* the aqueous cleavage of the Si-Si bond of Si(SiH3)2F-SiH3 (a cluster model of silicon) by water (helped by H3PO4), 3 further explicit waters, etchant at 1 mol/L, associative path: LC-ωPBE-D3(BJ)/SMD//B3LYP-D4 (remark: this method missed its lab check; the change with temperature is unreliable) log10 of the Eyring rate per bond in s⁻¹ (80 °C, 1 mol/L of etchant) -7.1, log10 of the Eyring rate per bond in s⁻¹ (160 °C, 1 mol/L of etchant) -5.2